According to DFT (LDA), NbCu₂N₂Br [P-6m2, #187] has an electronic density of states near the Fermi level (within about 0.2 eV) of 0.706 states/eV per atom. At the DFT-PBEsol level, Sn₂Pd₂Cu₃Ag [R3m, #160] shows an electronic density of states near the Fermi level (within about 0.2 eV) of 0.330 states/eV per atom. At the DFT-PBE level, NiPd₂PtSi₄ [Pm, #6] (+2.4% biaxial strain in the (100) plane, other dimensions held) shows an average nearest-neighbor distance ⟨dNN⟩ of 2.422 angstrom, a shortest Pt–neighbor distance in the first coordination shell of 2.499 angstrom and a longest Pt bond length in the first coordination shell of 3.004 angstrom. According to LAK, TaVCSn [Pmm2] (remark: doubtful: it includes the strain energy of another functional's geometry) has a formation enthalpy of 0.78 eV atom⁻¹. At the optB88-vdW level, In₂NP [P-6m2, #187] shows an average Fermi velocity of 2.266 10⁵ m/s. According to DFT-PBEsol, Ga₃Y [Pm-3m, #221] (on the lattice of YAl3) has an electronic density of states near the Fermi level (within about 0.2 eV) of 0.439 states/eV per atom, a shear modulus (VRH average) of 43.27 GPa, an isotropic Young's modulus in the Voigt–Reuss–Hill (VRH) scheme of 108.5 GPa, a c11 of 130.5 GPa, a c12 of 45.08 GPa and a c44 of 43.66 GPa. At the SevenNet-l3i5 (machine-learned potential) level, Mn3NiF8 [P2/m] shows a K0 of 88 GPa. At the DFT (r2SCAN) level, NbTa₂N₃ [P3m1, #156] shows a cell length a of 3.151 angstrom, a lattice parameter c of 18.20 angstrom, a density ρ of 10.54 g/cc and an average nearest-neighbor distance ⟨dNN⟩ of 1.971 angstrom. According to PW91, AlHfC₂ [P4/mmm, #123] has an electronic density of states near the Fermi level (within about 0.2 eV) of 0.608 states/eV per atom and an average Fermi velocity of 4.267 10⁵ m/s. At the DFT-PBE level, Hf₂S [P6₃/mmc, #194] (-1.6% biaxial strain in the (0001) plane) shows a perpendicular strain ε⊥ along the (0001) normal of 1.133 %. According to mBJ, thenardite-type Ag₂SO₄ (-3% biaxial strain in the (100) plane, other dimensions held) has an effective mass of electrons of 0.55 m0. According to PW91+U, YLaN₂ [P-6m2, #187] (at 5 GPa) has a V/N of 18.7 Å³ per atom.